Calculated properties

NpTlNa2Cl6 in R3, No. 146; r2SCAN+rVV10; on-site magnetic moment m_Np 3.69 μ_B
Cs2KFeC6N6 in P21/c, No. 14; r2SCAN; on-site magnetic moment m_Fe 0.88 μ_B
PaSc2Na3Te6 in C2/m, No. 12; r2SCAN+rVV10; on-site magnetic moment m_Sc 0.17 μ_B; on-site magnetic moment m_Pa 1.27 μ_B
TiCr2Rb2Te6 in C2/m, No. 12; r2SCAN+rVV10; on-site magnetic moment m_Cr 3.15 μ_B; on-site magnetic moment m_Ti 0.17 μ_B
Al2IrCo2FeMn2 in P-4m2, No. 115; r2SCAN; on-site magnetic moment m_Mn 3.18 μ_B; on-site magnetic moment m_Fe -1.89 μ_B; on-site magnetic moment m_Ir 0.21 μ_B; on-site magnetic moment m_Al -0.04 μ_B
Ga2Zr2La in I4/mmm, No. 139; r2SCAN; on-site magnetic moment m_La 0.04 μ_B; on-site magnetic moment m_Zr 0.51 μ_B
BaFeP2O8 in C2/m, No. 12; r2SCAN+U; on-site magnetic moment m_Fe 3.77 μ_B
MnNaCs2F6 in I4/mmm, No. 139; r2SCAN+U; on-site magnetic moment m_Mn 3.32 μ_B
AlMgLa2O6 in R-3, No. 148; r2SCAN; on-site magnetic moment m_O 0.16 μ_B
Zn2AgSrF8 in I-4, No. 82; r2SCAN; on-site magnetic moment m_Ag 0.60 μ_B
Ni2MnAl in P4/mmm; r2SCAN; on-site magnetic moment m_Ni 0.62 μ_B; on-site magnetic moment m_Mn 3.63 μ_B; on-site magnetic moment m_Al -0.05 μ_B
CuMg14MnO16 in P4/mmm; r2SCAN+U; on-site magnetic moment m_Cu 0.50 μ_B; on-site magnetic moment m_Mn 3.98 μ_B
Eu2H5 in I41/amd, No. 141; r2SCAN; on-site magnetic moment m_Eu 6.36 μ_B
MgCoNi in Imma; r2SCAN; on-site magnetic moment m_Mg -0.06 μ_B; on-site magnetic moment m_Co 1.86 μ_B; on-site magnetic moment m_Ni 0.52 μ_B
Rh5MnSc6 in Immm, No. 71; r2SCAN; on-site magnetic moment m_Mn 4.00 μ_B
NpPuO5 in C2/c; r2SCAN+U; on-site magnetic moment m_Np 1.60 μ_B; on-site magnetic moment m_Pu 2.75 μ_B
NpBi2O6 in Pnnm, No. 58; r2SCAN+U; on-site magnetic moment m_Np 0.89 μ_B
NiTa8Se8 in Pnma; r2SCAN; on-site magnetic moment m_Ni 0.05 μ_B
Mg5EuAs4 in P-3m1, No. 164; r2SCAN; on-site magnetic moment m_Eu 6.86 μ_B
SnY3CN in P-3m1, No. 164; r2SCAN; on-site magnetic moment m_C 0.18 μ_B
CuAg5F6 in P-1, No. 2; r2SCAN; on-site magnetic moment m_Cu 0.74 μ_B
Zn4Pt5Zr in P4/mmm, No. 123; r2SCAN; on-site magnetic moment m_Zr 0.29 μ_B
Na2N2F in R-3m; r2SCAN; on-site magnetic moment m_N 0.05 μ_B
Fe3PtP4 in Pm; r2SCAN; on-site magnetic moment m_Pt -0.03 μ_B
Tl2TcSc6 in P-62m, No. 189; r2SCAN; on-site magnetic moment m_Tc -0.28 μ_B
Cu2Na2CsCl6 in P-1, No. 2; r2SCAN+rVV10; on-site magnetic moment m_Cu 0.35 μ_B
Al3MnV12 in Pmmm, No. 47; r2SCAN; on-site magnetic moment m_Mn -2.46 μ_B
CoMg4 in Ibam, No. 72; r2SCAN; on-site magnetic moment m_Co 1.55 μ_B
RhLi4SiO6 in C2, No. 5; r2SCAN; on-site magnetic moment m_Rh 0.50 μ_B
KPdIrO6 in P312; r2SCAN; on-site magnetic moment m_Ir 0.67 μ_B
NiTiVS4 in Imma; r2SCAN; on-site magnetic moment m_Ni -0.89 μ_B; on-site magnetic moment m_Ti 0.25 μ_B; on-site magnetic moment m_V 1.64 μ_B
PuSrRb2Br8 in P-1, No. 2; r2SCAN+U; on-site magnetic moment m_Pu 4.05 μ_B